Computed values

gaseous PtOBr, name: bromooxoplatinum by binary-encounter-Bethe (BEB) theory on G0W0 levels//ωB97X-D3(BJ) (remark: not checked against measurements; a ground state's spin is unsure; spin-contaminated) → rate coefficient for ionization by electron impact (Maxwell–Boltzmann distribution, k_BT_e = 2 eV) 2.7e-16 m³/s, rate coefficient for ionization by electron impact (Maxwell–Boltzmann distribution, k_BT_e = 3 eV) 2.4e-15 m³/s, rate coefficient for ionization by electron impact (Maxwell–Boltzmann distribution, k_BT_e = 5 eV) 1.6e-14 m³/s, rate coefficient for ionization by electron impact (Maxwell–Boltzmann distribution, k_BT_e = 10 eV) 8.1e-14 m³/s
gaseous Y(NH2)(NEtMe)2, name: amidobis(ethylmethylamido)yttrium by binary-encounter-Bethe (BEB) theory on G0W0 levels//ωB97X-D3(BJ) (remark: not checked against measurements) → rate coefficient for ionization by electron impact (Maxwell–Boltzmann distribution, k_BT_e = 2 eV) 1.6e-15 m³/s, rate coefficient for ionization by electron impact (Maxwell–Boltzmann distribution, k_BT_e = 3 eV) 9.8e-15 m³/s, rate coefficient for ionization by electron impact (Maxwell–Boltzmann distribution, k_BT_e = 5 eV) 5.2e-14 m³/s, rate coefficient for ionization by electron impact (Maxwell–Boltzmann distribution, k_BT_e = 10 eV) 2.4e-13 m³/s
gaseous FeF, name: iron monofluoride by binary-encounter-Bethe (BEB) theory on G0W0 levels//ωB97X-D3(BJ) (remark: not checked against measurements; a ground state's spin is unsure) → rate coefficient for ionization by electron impact (Maxwell–Boltzmann distribution, k_BT_e = 2 eV) 2.7e-16 m³/s, rate coefficient for ionization by electron impact (Maxwell–Boltzmann distribution, k_BT_e = 3 eV) 1.6e-15 m³/s, rate coefficient for ionization by electron impact (Maxwell–Boltzmann distribution, k_BT_e = 5 eV) 8.2e-15 m³/s, rate coefficient for ionization by electron impact (Maxwell–Boltzmann distribution, k_BT_e = 10 eV) 3.7e-14 m³/s
gaseous Rh(EtCp)(cod), name: (1,5-cyclooctadiene)(ethylcyclopentadienyl)rhodium by binary-encounter-Bethe (BEB) theory on G0W0 levels//ωB97X-D3(BJ) (remark: not checked against measurements) → rate coefficient for ionization by electron impact (Maxwell–Boltzmann distribution, k_BT_e = 2 eV) 2.6e-15 m³/s, rate coefficient for ionization by electron impact (Maxwell–Boltzmann distribution, k_BT_e = 3 eV) 1.6e-14 m³/s, rate coefficient for ionization by electron impact (Maxwell–Boltzmann distribution, k_BT_e = 5 eV) 8.2e-14 m³/s, rate coefficient for ionization by electron impact (Maxwell–Boltzmann distribution, k_BT_e = 10 eV) 3.7e-13 m³/s
gaseous CN, name: cyano radical by binary-encounter-Bethe (BEB) theory on G0W0 levels//ωB97X-D3(BJ) (remark: not checked against measurements) → rate coefficient for ionization by electron impact (Maxwell–Boltzmann distribution, k_BT_e = 2 eV) 1.7e-17 m³/s, rate coefficient for ionization by electron impact (Maxwell–Boltzmann distribution, k_BT_e = 3 eV) 2.5e-16 m³/s, rate coefficient for ionization by electron impact (Maxwell–Boltzmann distribution, k_BT_e = 5 eV) 2.5e-15 m³/s, rate coefficient for ionization by electron impact (Maxwell–Boltzmann distribution, k_BT_e = 10 eV) 1.7e-14 m³/s
gaseous PHCl2, name: dichlorophosphine by binary-encounter-Bethe (BEB) theory on G0W0 levels//ωB97X-D3(BJ) (remark: not checked against measurements) → rate coefficient for ionization by electron impact (Maxwell–Boltzmann distribution, k_BT_e = 2 eV) 2.3e-16 m³/s, rate coefficient for ionization by electron impact (Maxwell–Boltzmann distribution, k_BT_e = 3 eV) 2.1e-15 m³/s, rate coefficient for ionization by electron impact (Maxwell–Boltzmann distribution, k_BT_e = 5 eV) 1.5e-14 m³/s, rate coefficient for ionization by electron impact (Maxwell–Boltzmann distribution, k_BT_e = 10 eV) 7.8e-14 m³/s
gaseous PO2Cl, name: chlorodioxophosphorus by binary-encounter-Bethe (BEB) theory on G0W0 levels//ωB97X-D3(BJ) (remark: not checked against measurements) → rate coefficient for ionization by electron impact (Maxwell–Boltzmann distribution, k_BT_e = 2 eV) 5.8e-17 m³/s, rate coefficient for ionization by electron impact (Maxwell–Boltzmann distribution, k_BT_e = 3 eV) 7.6e-16 m³/s, rate coefficient for ionization by electron impact (Maxwell–Boltzmann distribution, k_BT_e = 5 eV) 7e-15 m³/s, rate coefficient for ionization by electron impact (Maxwell–Boltzmann distribution, k_BT_e = 10 eV) 4.6e-14 m³/s
gaseous SnF2(OH), name: difluoro(hydroxo)tin by binary-encounter-Bethe (BEB) theory on G0W0 levels//ωB97X-D3(BJ) (remark: not checked against measurements) → rate coefficient for ionization by electron impact (Maxwell–Boltzmann distribution, k_BT_e = 2 eV) 7.2e-17 m³/s, rate coefficient for ionization by electron impact (Maxwell–Boltzmann distribution, k_BT_e = 3 eV) 7.9e-16 m³/s, rate coefficient for ionization by electron impact (Maxwell–Boltzmann distribution, k_BT_e = 5 eV) 6.6e-15 m³/s, rate coefficient for ionization by electron impact (Maxwell–Boltzmann distribution, k_BT_e = 10 eV) 4.2e-14 m³/s